{"compound": "Al1 In1 Ni4 Zr2", "space_group": "P3̄m1", "method": "DFT-r2SCAN", "free-carrier plasma energy without interband screening [eV]": 4.34, "lowest of the three principal unscreened plasma energies [eV]": 3.85, "lowest plasmon excitation energy [eV]": 14.22, "solar absorptivity of the opaque material [%]": 48, "daylight transmittance of a 10 nm film [%]": 27, "spectral width of the indefinite-permittivity range [eV]": 0.00}
{"compound": "Mg1 O2 Zn1", "space_group": "P3m1", "method": "r2SCAN + SOC", "valence-band spin splitting [meV]": 0.00, "spin splitting of the conduction band [meV]": 0.00}